* HgCd3O4 in Pmn21: HSE06 computed smallest direct band-gap energy E_g,dir 0.60 eV, computed fundamental gap including spin–orbit effects 0.55 eV, computed lowest direct bandgap including spin-orbit interaction 0.55 eV